Formula, Symmetry, System, Theory, Remark, Result
otherwise clean InP(111)A (2×2), -, "reaction H2(g) + CH3* → H* + CH4(g) (exchange with a surface group; the molecule's H atom bonds to the surface group's C atom, and the rest of the molecule stays on the surface) at a surface In atom, a neighbouring P bears H, 1.80 nm² cell", RPBE//r2SCAN+rVV10, not checked against measurements, "reactant adsorption energy (negative if bound) 0.04 eV; reaction energy from separated reactants to separated products -0.51 eV; reaction energy to the adsorbed product state, referenced to the separated reactants, before desorption -0.43 eV; ΔE_des of the gaseous product -0.08 eV"
adsorbate-free Mo (110) facet, -, "surface Mo atom (bonded to 10 Mo, and to N and Si of the adsorbate; 0.1 Å above the adsorbate-free surface's top heavy atom) beside reacted SiH3(NEt2) (split into C4H11NSi (on Mo) and 2 × H (on Mo)), coverage 0.89 per nm²", PBEsol ΔSCF on r2SCAN+rVV10 geometries, "its lab check passed, but had no case like this; other products may be lower", "Mo 3d5/2 binding energy (referenced to the Fermi level, calibrated to one measured line) 227.87 eV; ΔBE(Mo 3d5/2) vs. the substrate peak -0.03 eV"
Rh in place of one Si atom 4.2 Å below the Ru/Si-terminated CsCl-type RuSi(110) surface, -, -, BEEF-vdW on rescaled rev-vdW-DF2 geometries, the same calculation in rev-vdW-DF2 missed its lab check on pure metals, Rh-for-Si substitution energy vs. solid rhodium and silicon 2.15 eV
Mg at the (10-13)[1-210] symmetric tilt grain boundary in hcp Ru, -, "substituting for Ru 3.6 Å from the boundary plane, one solute atom per 0.67 nm²", DFT-r2SCAN, this method missed its lab check, E_seg relative to a substitutional site in bulk Ru (negative if bound) -0.08 eV
gaseous P(NMe2)3, -, name: tris(dimethylamino)phosphine, binary-encounter-Bethe (BEB) theory on G0W0 levels//ωB97X-D3(BJ), not checked against measurements, E(σ_max) for electron-impact ionization 72 eV
formation of H2O and GeF(OH)2(OGeH3) from H2O2 and GeF(OH)2(GeH3) in aqueous solution, -, "undissociated molecules at 1 mol/L in pure water, no explicit solvent", LC-ωPBE-D3(BJ)/SMD//B3LYP-D4, checked against only a few measurements, reaction Gibbs energy ΔrG at 25 °C -353.9 kJ mol⁻¹
Si3H8 adsorbed on the Si-terminated (10-12) face of NbSi2 after preadsorption of 3.9 N(CH3)2 species per nm², -, 1.53 nm² cell, rev-vdW-DF2, an adsorbed state may be short-lived; it may split as it lands, net QTAIM charge on the adsorbate 0.00 e; work-function difference between the surface with and without the adsorbate 0.09 eV; ω_max of the adsorbate (harmonic) 2162 cm⁻¹
Ga adatom on Ta(110), -, -, r2SCAN+rVV10, -, "adatom–Ta bond length (shortest) at the lowest-barrier diffusion transition state 2.61 angstrom; adatom z coordinate at the saddle point of the easiest hop, with the clean surface's topmost atom at z = 0 2.06 angstrom; q_Bader at the saddle point of the easiest hop -0.26 e; unsigned Hirshfeld spin moment of the adatom in the transition state for the easiest hop 0.00 μ_B"
beta-Si3N4, -, "Si_{N}-Ti_{Si}, charge +3, spin 1, on the N site with 3 Si at a mean 1.74 Å, about Cs symmetry, nucleus: Ti with 6 N at 2.47 to 2.61 Å and 3 Si at 2.71 to 2.80 Å, part of the defect and with the most spin", r2SCAN on HSE06 geometries, -, Voronoi spin population of the atom 1.693 electrons
bare Al(111), -, "surface Al atom (bonded to 9 Al, and to Cl of the adsorbate; 0.2 Å above the adsorbate-free surface's top heavy atom) beside the adsorbed product of the step SiH2Cl* → SiH2* + Cl* (earlier: SiH2Cl2 dissociates at its bond to Cl), coverage 0.91 per nm²", PBEsol ΔSCF on r2SCAN+rVV10 geometries, "its lab check passed, but had no case like this; the product may have lower forms", "Al 2p3/2 binding energy (referenced to the Fermi level, calibrated to one measured line) 73.02 eV; ΔBE(Al 2p3/2) vs. the substrate peak 0.38 eV"
Si0.5Ge0.5(100)(2×1) with two Cl per dimer (one on each atom), -, "etch step (*Ge)GeCl3 + HCl(g) → *GeH + GeCl4(g) (HCl breaking the last Ge-Ge back bond; once the site has reacted with 2 Cl2), at the Ge that starts bonded to Cl at 2.17, Cl at 2.17, Cl at 2.18 and Ge at 2.57 Å, whose 2.57 Å bond breaks, 1.22 nm² cell", HSE06-D3(BJ)//r2SCAN+rVV10, r2SCAN+rVV10 missed its lab check on barriers; includes the strain of a crowded layer; one random arrangement of the alloy, "reaction barrier measured from the adsorbed initial state 0.83 eV; relative TS energy (separated reactants = 0) 0.61 eV; effective barrier (largest energy rise from an earlier to a later state along the pathway, including desorption) 0.83 eV"
baddeleyite-type HfO2, -, "Pb_{Hf} defect, charge -1, spin 1/2, about C1 symmetry, nucleus: O with 2 Hf at 1.99 to 2.08 Å and 1 Pb at 2.16 Å, 2.16 Å from the atom with the most spin", DFT-HSE06, this charge is never the stable one, smallest-magnitude principal value of the ¹⁷O hyperfine tensor -45.2 MHz; ¹⁷O principal hyperfine coupling constant (middle by magnitude) -45.5 MHz; largest-magnitude principal value of the ¹⁷O hyperfine tensor -94.4 MHz; core-polarisation term of the isotropic ¹⁷O HFCC 13.2 MHz
amorphous phase of In-Ga-Zn-O with 2:1:2 cation stoichiometry, -, "O atom (bonded to 2 Ga and 1 Zn at 1.84 to 1.98 Å), defect-free, quenched sample 7", DFT-r2SCAN, such values missed their lab check; a learned potential made the glass, oxygen-17 quadrupolar coupling C_Q 3.98 MHz; η (EFG) 0.69
a-GaZnO (Ga:Zn = 1:5), -, "Zn atom (bonded to 3 O and 1 H; to 4 O without the defect; 1.85 Å from the defect) at an O vacancy holding one H (charge +1; as H on metal; the missing O was bonded to 4 Zn; nearest metals Zn at 1.8 Å, Zn at 1.9 Å, Zn at 2.6 Å, Zn at 2.7 Å and Zn at 3.1 Å)", DFT-r2SCAN, such values missed their lab check; a learned potential made the glass, C_Q (e²qQ/h) of ⁶⁷Zn -20.9 MHz; η (EFG) 0.49
vapor-phase reaction of Si(CH3)4 with SiH3N(CH3)2 to form Si(CH3)3(N(CH3)2) and SiH3CH3, -, -, PBE0-D3(BJ)//ωB97X-D3(BJ), not checked against measurements, enthalpy change of the reaction at 298 K -6.5 kJ mol⁻¹
non-crystalline GeS2, -, "reaction Ge-S + NH3 → Ge-NH2 + H-S of one molecule with one Ge-S bond, at one 2.21 Å bond picked as typical, with the attacked Ge bonded to 4 S, and the leaving S to 2 Ge at an angle of 99° to the bond", r2SCAN+rVV10, this method missed its lab check on reaction energies; a learned potential made the glass, "ΔG_rxn (25 °C, each gas at 1 bar) 0.93 eV; ΔG_rxn (400 °C, each gas at 1 bar) 1.47 eV; ΔG_rxn (900 °C, each gas at 1 bar) 2.14 eV"
amorphous phase of In-Ga-Zn-O with 1:2:1 cation stoichiometry, -, "Ga atom (bonded to 4 O; 3.77 Å from the defect) at an O vacancy (charge 0; the missing O was bonded to 2 In and 1 Ga; nearest metals Zn at 1.5 Å, Ga at 1.8 Å, In at 2.2 Å, In at 2.4 Å and In at 3.7 Å)", HSE06 on r2SCAN geometries, "such values missed their lab check; a learned potential made the glass; the sign means little, as η is near 1", C_Q(⁷¹Ga) -11.1 MHz
reaction Al(CH3)3* → Al(CH3)2* + CH3* on Al-terminated RuAl(100) precovered with 2.5 (EtCp) per nm², -, 1.61 nm² cell, rev-vdW-DF2, "the barrier may be far too high, as the path may not begin at the reactant's lowest pose; the saddle has no imaginary mode on a rigid slab; the layer rearranges into a higher form than its reference, and a lower one may exist; the search may have missed a lower arrangement of the layer", "dTS(Al-C), breaking bond 2.59 angstrom; q_Bader(ads) at the TS -0.28 e; ZPE correction to Ea,fwd 0.03 eV"
porous organosilicate glass (SiCOH) with two methyl groups to three Si (modelled as Si27C18O45H54), -, "reaction Si-CH3 + CH3OH → Si-OCH3 + CH4 of one molecule with one Si-CH3 bond, at one 1.84 Å bond picked as typical, with the attacked Si bonded to 3 O and 1 C, and the leaving C to 3 H and 1 Si at angles of 109°, 111° and 112° to the bond", PBE0-D3(BJ) on r2SCAN+rVV10 geometries, the glass is a bond-switching model, theoretical HOMO–LUMO gap at Γ of the initial molecule-free cell 7.70 eV; theoretical supercell band gap at Γ with the unreacted molecule nearby 6.80 eV; theoretical Eg(Γ) at the transition state 6.82 eV; theoretical Eg(Γ) of the product cell 7.66 eV
C, Fd-3m, "As on C's site next to Be on C's site, charge +1, atom: As with 6 C at 1.84 to 2.30 Å and 1 Be at 1.97 Å, part of the defect", r2SCAN ΔSCF, such values missed their lab check; one k-point can split like atoms by about 0.3 eV, "As 3d core-level binding energy shift relative to substitutional As on the C site in charge state +1 -0.20 eV; As 3d BE shift due to initial-state effects, relative to the As-on-C defect at q = +1 0.20 eV; final-state component of the As 3d CLS (vs. As_C with q = +1) -0.40 eV"
HfSiO4, I41/amd, W on Hf's site, DFT-HSE06, -, "nearest-neighbor W-O distance (charge state +2) 1.97 angstrom; W displacement from the ideal lattice site, charge state +2 0.01 angstrom; nearest-neighbor W-O distance (charge state +1) 2.06 angstrom; W displacement from the ideal lattice site, charge state +1 0.00 angstrom; nearest-neighbor W-O distance (charge state 0) 2.04 angstrom; W displacement from the ideal lattice site, charge state 0 0.18 angstrom"
fluorinated α-Al2O3(0001) with 10.2 F/nm², -, "reaction Al(CF3COO)* + 2 F* → Al vacancy + AlF2(CF3COO)(g) at a top Al atom (originally bonded to 3 F and 3 O), in a rebuilt form of the surface, 1.37 nm² cell", HSE06-D3(BJ)//r2SCAN+rVV10, "not checked against measurements; the surface has many rebuilt forms, and lower ones may exist", desorption energy (E_des) of the etch product 5.39 eV
aqueous reaction of water with the SiGe model cluster SiF3-Ge(GeH3)3 that breaks the Si–Ge bond, -, "3 further explicit waters, in pure water, associative path", PBE0-D3(BJ)/SMD//B3LYP-D4, "this method missed its lab check; in ωB97M-V/SMD it lies below a neighboring minimum, so is no barrier from that side", "G_rel of the 3rd TS (H transfer, T = 25 °C, zero at separated reactants) 39.9 kJ mol⁻¹"
"Si(110), with one H on each top Si atom", -, "C atom (in C5H3F6O2; bonded to 2 C and O) of reacted hexafluoroacetylacetone (enol) (turned into C5H3F6O2 (with H from the slab, on Si)), coverage 0.80 per nm²", r2SCAN ΔSCF on r2SCAN+rVV10 geometries, "not checked against measurements; other products may be lower; less sure, as electrons probably drifted into a level that the hole pulls down", "C 1s BE shift from the C site in an isolated Hhfac molecule coordinated to O and 2 C (adjacent non-hydrogen atoms at 1.31, 1.36 and 1.52 Å) -2.52 eV; final-state (screening) part of the C 1s shift (relative to C bonded to O and 2 C in gaseous Hhfac, 1.31, 1.36 and 1.52 Å from its heavy neighbours) -1.25 eV"